DFT results

CCSD(T)//PBE0-D3(BJ) predicts that the gas-phase reaction Hf(MeCp)2Me(OMe) + HF → Hf(MeCp)2MeF + MeOH (remark: not checked against measurements) has a reaction enthalpy change, ΔH_rxn (298 K) of -44.1 kJ mol⁻¹. ωB97M-V//ωB97X-D3(BJ) gives the GeCl3 + SiH3Cl abstraction channel of the gas-phase GeCl4 + SiH3 reaction (remark: this method missed its lab check on activation energies) an activation enthalpy at 298 K relative to the separated reactants on the doublet surface of 25.1 kJ mol⁻¹. B3LYP-D4/C-PCM gives the first transition state in the aqueous cleavage of the Si-N bond of Si(OH)2F-NHSiH3 (a cluster model of silicon nitride) by water (helped by H3PO4) (3 further explicit waters, etchant at 1 mol/L, associative path; at this point: Si-O forms) a silicon–nitrogen separation along the bond to the leaving group of 1.702 angstrom, an absolute value of the imaginary frequency of 122 cm^-1, a length of the forming Si–O bond of 2.383 angstrom and an angle between the incoming and leaving groups at the reaction center of 81 °. GGA-PBEsol predicts that Zn in an interstitial position (Zn_{i}) in zincblende BAs (charge state +2) has a Zn self-force constant (same in all directions) of 10.6 eV/Å². PBEsol on HSE06 geometries predicts that a vacancy of B in BN in F-43m (charge 0, spin 3/2, about Td symmetry, nucleus: B with 4 N at 1.52 to 1.58 Å, 1.52 Å from the atom with the most spin, mean of 12 alike) has a ¹¹B isotropic HFCC of -4.14 MHz, an A_dip(¹¹B) (A∥ = A_iso + 2A_dip) of 0.91 MHz and a Voronoi atomic spin population ρ of 0.001 electrons. rev-vdW-DF2 gives S substituting for one Rh atom at a depth of 4.3 Å in Al/Rh-terminated RhAl(110) (remark: this method missed its lab check on pure metals) a reaction energy for substituting S for Rh, consuming H2S(g) and releasing H2(g) and Rh(s) of 3.54 eV. rev-vdW-DF2 gives the CHCHCHCCH* → CHCHCH* + CHC* reaction on silicon-terminated MnP-type RhSi(011) (axes b < a < c) (remark: this method missed its lab check) a forward activation barrier from the adsorbed reactant of 1.35 eV. r²SCAN+rVV10 predicts that monoclinic (P21/c) HfO2 with La on 12.5% and Ce on 6.25% of cation sites and compensating vacancies on 3.12% of O sites (zero external stress, random alloy modelled by one Hf26La4Ce2O62 SQS) has a volumetric mass density of 9.316 g/cm³ and an effective polar phonon frequency of 305 cm^-1. ωB97M-V/SMD//B3LYP-D4 gives Si–C bond cleavage in the low-k organosilicate cluster model Si(OH)3–CH3 by F⁻ with NH4⁺ in aqueous solution (1 M pre-complexed etchant, +3 explicit H2O, associative route) (remark: this method missed its lab check; the change with temperature is unreliable) a free energy of activation ΔG_act (80 °C, max. rise from reactants or any prior minimum) of 175.0 kJ mol⁻¹ and a decadic logarithm of the Eyring–Polanyi rate per bond in s⁻¹ at 80 °C with the pre-formed etchant complex at 1 mol dm⁻³ of -13.0. r²SCAN + Boltzmann transport with a constant mean free path gives LaRh6Ge4 in P-6m2 (r2SCAN structure) (remark: this method missed its lab check; the bands' parts of the mean Hall coefficient nearly cancel, so unequal scattering could change even its sign) an ordinary low-field Hall coefficient RH for B ∥ a at 295 K (negative for electrons) of 4.18 ×10⁻¹⁰ m³/C, a low-field ordinary Hall coeff. (295 K, B ∥ c, n-type negative) of -10.2 ×10⁻¹⁰ m³/C and an ordinary Hall coefficient R0 in the weak-field limit at 295 K, averaged over directions (negative for electron-like carriers) of -0.605 ×10⁻¹⁰ m³/C. r²SCAN+rVV10//rev-vdW-DF2 gives HCOO adsorbed on Ru(0001) (surface cell area 1.02 nm²) an integral formation energy per adsorbate at 9.8 nm⁻² coverage, vs. H2O(g), CH4(g) and H2(g) of 1.27 eV. HSE06 (partly with r²SCAN force constants) + T-matrix and Boltzmann transport predicts that a vacancy on Ga's site in β-Ga2O3 in C2/m (octahedral Ga site, charge -3, no free-carrier scattering, averaged over directions) (remark: the same calculation in r2SCAN missed its lab check on dopants that give free carriers; the defect's scattering is probably a little low; a lower structure may have been missed; this charge state may not be the stable one) has a lattice thermal conductivity κL (300 K, 1e17 defects/cm³) of 16.2 W/mK, a phonon heat conductivity for 1 × 10¹⁸ defects per cubic centimetre at 300 K of 16.2 W/mK, a lattice thermal conductivity at 300 K for a defect concentration of 1 × 10¹⁹ cm⁻³ of 15.6 W/mK, a κL at 300 K with 1 × 10²⁰ defects/cm³ of 12.4 W/mK and a phononic thermal conductivity at 300 K with 1 × 10²¹ defects per cubic centimetre of 6.32 W/mK.